Simulation summary

DFT (r2SCAN) gives C on O's site next to interstitial H in monoclinic HfO2 (P21/c) (on the O site with 4 Hf neighbours at a mean 2.20 Å, net spin 1 μB at charge 0 and 0 μB at charge -1, in a metastable form at charge 0) (remark: one charge is never the lowest (negative U); this method missed its lab check) an E(0/-1) - E_VBM of 1.91 eV and an E_CBM - E(0/-1) of 2.67 eV.
DFT (r2SCAN) gives Ta on Si's site in beta-Si3N4 (P63/m) (in its lowest form at each charge) (remark: the spin is unsure; not checked against measurements) an E(0/-1) - E_VBM of 3.68 eV, a ∂(ε(0/-1) − E_VBM)/∂P of 8 meV/GPa and a linear pressure coefficient of E_CBM − ε(0/-1) of 7 meV/GPa.
hybrid DFT (HSE06) predicts that a substitutional molybdenum impurity at the silicon site in 4H-SiC (on the 2a site with 4 C neighbours at a mean 1.88 Å) (remark: less sure for a partly filled d or f shell; the host's gap may be too narrow) has an E(+2/+1) - E_VBM of 0.55 eV, an E_CBM - E(+2/+1) of 2.59 eV, an E(+1/0) - E_VBM of 1.19 eV and an E_CBM - E(+1/0) of 1.95 eV.
r2SCAN+rVV10 predicts that the V-on-Mo substitutional defect in freestanding 1L-MoS2 (2H, biaxial strain ε = +4%) (remark: such values missed their lab check) has an E(0/-1) - E_VBM of 0.47 eV, an E_CBM - E(0/-1) of 0.41 eV and an ε(0/-1) vs. vacuum of -5.43 eV.
dielectric-dependent range-separated hybrid r2SCAN gives Pt interstitial inside the layer of free-standing monolayer 2H-WSe2 (remark: the same atoms are lower as another defect; such values missed their lab check) an E(+1/0) - E_VBM of 0.46 eV, an E_CBM - E(+1/0) of 2.11 eV, an ε(+1/0) vs. vacuum of -5.30 eV, an E(0/-1) - E_VBM of 1.99 eV, an E_CBM - E(0/-1) of 0.59 eV and an ε(0/-1) vs. vacuum of -3.78 eV.
DD-RSH-CAM predicts that substitutional aluminum in diamond cubic Si (No. 227) (remark: may be too deep; this method missed its lab check) has an E(0/-1) - E_VBM of 0.25 eV and an E_CBM - E(0/-1) of 0.84 eV. In experiments on Si (Fd-3m), the defect level above the valence band is 0.068 eV (for Al, acceptor ionization energy) and the defect level above the valence band is 68.5 meV, or 0.0685 eV (for Al, acceptor, ionization energy).